At the WC level, tetragonal niobium chromium ruthenium nitride (Nb2CrRuN2) (space group No. 99) shows a near-Fermi-level density of states (DOS, window half-width ≈ 0.2 eV) of 0.762 states/eV per atom. According to r²SCAN, a tetragonal Ba2Y2Ge2O(100) slab (space group No. 139) (t_film = 11.6 Å) has a work function φ of 2.89 eV. According to r²SCAN, an iron-for-gallium substitution (FeGa) (site 3 of 4) in rhombohedral Ga4Al3P2As5 (space group No. 160) (1 of 12 replaced) has a lattice parameter a of 3.968 Å, a lattice parameter c of 68.03 Å, an average distance from the impurity site to the 4 nearest atoms of 2.420 Å and a volumetric strain based on volume per atom of -0.051 %. At the r²SCAN level, the (10-10) surface of Ta2Ni3Ge (space group P63/mmc) (8.4 Å film) shows an average nearest-neighbour interatomic distance of 2.459 Å, a vertical distance between the film's topmost and bottommost nuclei of 6.962 Å and a minimum atomic pair distance r_min of 2.283 Å.